## palladium rhodium telluride (PdRhTe3) (#36)
DFT (r2SCAN) results
mean Bader basin volume (Pd): 18.2 Å³
mean Bader basin volume (Rh): 18.3 Å³
mean Bader basin volume (Te): 26.8 Å³